At the r2SCAN meta-GGA level, monoclinic NbTi3Hf2N6 [C2/m, monoclinic] shows a N(E) within ~0.4 eV of E_F of 0.405 states/eV per atom. At the DFT (PBEsol) level, orthorhombic PtIrCoRuSi8 [Pmm2, orthorhombic] shows a N(E) within ~0.4 eV of E_F of 0.320 states/eV per atom.